First-principles data

At the DFT (PBEsol) level, Ag3AuAl4S2Te6 [P1] (remark: doubtful: the cell and its end members may not have kept one structure) shows an energy of mixing from Ag2Al2STe3 and Au2Al2STe3 in the P1 structure of 4.217 meV/atom.